Computed values

Q: What does r2SCAN meta-GGA give for Zn4Au3La4Si3 [Amm2, orthorhombic]?
A: The bulk modulus K is 86 GPa.

Q: What does r2SCAN+rVV10 give for U2Ca3Cl12 [P-3, trigonal]?
A: The bulk modulus K is 45 GPa.

Q: What does r2SCAN meta-GGA give for Al2Sc3Li [P4/nmm, tetragonal]?
A: The bulk modulus K is 67 GPa.

Q: What does r2SCAN meta-GGA give for SnLa3N [Pm-3m, cubic]?
A: The bulk modulus K is 75 GPa.

Q: What does r2SCAN meta-GGA give for Rb3KBr4 [Pm-3m]?
A: The bulk modulus K is 14 GPa.

Q: What does r2SCAN meta-GGA give for NbS [P-6m2]?
A: The bulk modulus K is 189 GPa.

Task: estimate the r2SCAN+U result for A-site-ordered perovskite Fe4Cu3GdO12.
Answer: bulk modulus K 210 GPa

Q: What does r2SCAN+rVV10 give for tetragonal AuCsI3 perovskite [I4/mmm, tetragonal]?
A: The bulk modulus K is 16 GPa.

Task: estimate the r2SCAN meta-GGA result for In3AuPt2Lu3 [P-62m, hexagonal] (treated as non-magnetic).
Answer: bulk modulus K 111 GPa

Q: What does r2SCAN meta-GGA give for NiGe [P4/nmm]?
A: The bulk modulus K is 150 GPa.

Task: estimate the DFT (PBE) result for SrRh2B2 [Fddd].
Answer: bulk modulus K 142 GPa

Task: estimate the r2SCAN meta-GGA result for K2OHBr [P2_1/m, monoclinic].
Answer: bulk modulus K 19 GPa

Q: What does r2SCAN meta-GGA give for Ga4Ir2Mg [P4/mmm, tetragonal]?
A: The bulk modulus K is 146 GPa.